| Formula | System | Theory | Remark | E_B(Zr 3d5/2) (adsorbate-free surface E_vac = 0, calibrated to one experimental line) [eV] |
|---|---|---|---|---|
| ZrO₂(-111) (monoclinic, hydroxylated, bridging OH at 4.5 nm⁻²) | surface Zr atom (bonded to 6 O, and to S of the adsorbate; 1.8 Å below the adsorbate-free surface's top heavy atom; one of 2 alike) beside reacted H2S (split into SH (on Zr) and H (on O)), coverage 0.75 per nm² | PBEsol ΔSCF on r2SCAN+rVV10 geometries | its lab check passed, but had no case like this; its calibration, in a metal, may not carry over; other products may be lower; less sure for a transition metal in a compound | 185.78 |
| bare amorphous InGaZnO₄ substrate | Zr atom (bonded to 4 N, and to 2 O of the surface) of intact adsorbed Zr(NMe2)4, coverage 0.86 per nm² | r2SCAN ΔSCF on r2SCAN+rVV10 geometries | its lab check passed, but had no case like this; one small patch, and a learned potential made the glass; partly dissociated, with a bond stretched by over 18%; its calibration, in a metal, may not carry over; less sure for a transition metal in a compound | 187.41 |